Simulation summary

Formula, Symmetry, Case, Functional, Average outward breathing displacement of the defect's nearest neighbours [Å], Largest host-atom relaxation distance [Å]
FePI, Pmn21, "neutral Fe-on-P antisite, 24-atom cell", DFT (PBEsol), 0.054, 0.080
Li2O, Fm-3m, "neutral Li vacancy, 24-atom cell", DFT (PBEsol), 0.087, 0.191
Cl₄Hf, P-1, "point defect V_Hf×, 30-atom simulation cell", PBE+D3(BJ), -0.406, 2.209
ordered Mg₀.₇₅Zn₀.₂₅O, Pm-3m, "point defect V_Mg×, 32-atom simulation cell", DFT (PBEsol), 0.112, 0.122